DFT results

| Compound | Symmetry | Case | Method | Lattice constant a [angstrom] | Unit-cell edge length b [angstrom] | Lattice parameter c [angstrom] | ρ_calc [g/cc] | Mean nearest-neighbor separation [angstrom] |
|---|---|---|---|---|---|---|---|---|
| NiCuPt | Imma | at 4.5 GPa | PBEsol | 4.640 | 4.665 | 6.623 | 14.70 | 2.457 |